Computed values

hexagonal Fe₃AlGe₂ (No. 191), moments aligned ferromagnetically by DFT (PBEsol) => magnetic moment per atom 0.69 μB/atom
tetragonal CaCrRh₂ (No. 123), external pressure of 9 GPa by DFT (PBEsol) => magnetic moment per atom 0.49 μB/atom
Ca3GdNP2 (Immm) by HSEsol => magnetic moment per atom 1.00 μB/atom
V3S4Se2 (P3m1) by rVV10 => magnetic moment per atom 0.29 μB/atom